Simulation summary

Formula, Symmetry, Theory, Remark, Result, experimental value
monoclinic BaSrZnB2O6, Cm, GGA-PBEsol, -, harmonic mean of the directional hole effective masses 1.221 m₀; Hill shear modulus 38.91 GPa; modulus of elasticity (Hill average) 102.1 GPa; ν (Hill average) 0.312; polycrystalline longitudinal sound velocity 5.252 km/s, -
orthorhombic BaGeF4, Amm2, GGA-PBEsol, doubtful, harmonic mean of the directional hole effective masses 2.538 m₀, -
tetragonal BSi2As, I-42d, vdW-DF2, -, harmonic mean of the directional hole effective masses 0.254 m₀, -
cubic Cs2CdGeCl6, Fm-3m, GGA-PBEsol, -, harmonic mean of the directional hole effective masses 0.575 m₀; Hill shear modulus 15.45 GPa; modulus of elasticity (Hill average) 40.14 GPa; elastic modulus C11 62.56 GPa; elastic modulus C12 18.63 GPa, -
trigonal Na3F2Cl, P-3m1, MS1, doubtful, harmonic mean of the directional hole effective masses 1.239 m₀, -
CuAu-type CuInS2, -, r²SCAN, -, harmonic mean of the directional hole effective masses 0.223 m₀; relative energy vs. the I-42d polymorph 1.08 meV atom⁻¹, "CuInS2 (roquesite, I-42d): hole mass = 1.3 m_e (Hall effect)"
trigonal MgCd3Zn2Se6, P3m1, GGA-PBEsol, -, harmonic mean of the directional hole effective masses 0.283 m₀; Hill shear modulus 17.21 GPa; modulus of elasticity (Hill average) 46.66 GPa; elastic modulus C11 76.11 GPa; elastic modulus C12 42.83 GPa, -
orthorhombic BeCd3SeTe3, Pmm2, r²SCAN, -, harmonic mean of the directional hole effective masses 0.248 m₀, -
monoclinic ordered AlSe0.5S0.5, Cm, rev-vdW-DF2, -, harmonic mean of the directional hole effective masses 0.470 m₀; Hill shear modulus 14.62 GPa; modulus of elasticity (Hill average) 36.28 GPa; ν (Hill average) 0.240, -
tetragonal AgIn2PS2, I-4m2, TASK, -, harmonic mean of the directional hole effective masses 0.400 m₀, -
tetragonal Be2Cd2STe3, P-4m2, LDA, -, harmonic mean of the directional hole effective masses 0.231 m₀, -
monoclinic MgCdNb2S7, C2, r2SCAN+rVV10, doubtful, harmonic mean of the directional hole effective masses 1.716 m₀, -
rhombohedral ScBi3S6, R-3, LDA, -, harmonic mean of the directional hole effective masses 0.803 m₀, -
orthorhombic ordered Sn0.2Si0.8C, Imm2, TASK, -, harmonic mean of the directional hole effective masses 0.570 m₀, -
tetragonal InGa6As7, I-4m2, GGA-PBEsol, doubtful: the gap is so narrow that the bands may be inverted, harmonic mean of the directional hole effective masses 0.043 m₀, -
monoclinic CuAuC8N6, Cm, r2SCAN+D3(BJ), doubtful: it relaxed to a cell whose proportions differ from the given one's by over 8%, harmonic mean of the directional hole effective masses 2.139 m₀; highest zone-center phonon frequency of the computed cell 2304 cm⁻¹; formation energy referenced to the Ima2 phases of CuC4N3 and AuC4N3 28.42 meV atom⁻¹, -